| crystal | symmetry | method | result |
|---|---|---|---|
| Ti5Ag3 | P-4m2 | PET-OMat-S (machine-learned potential) | heat of formation 0.05 eV/atom |
| Al5AsSb4 | Imm2 | PET-MAD-S 1.6 (machine-learned potential) | heat of formation -0.32 eV/atom |
| MgHg3SeTe3 | R3m | MS-B86bl | average volume per atom 33.6 Å3/atom |
| Bi4Te3O4 | Amm2 | r²SCAN | average volume per atom 22.2 Å3/atom |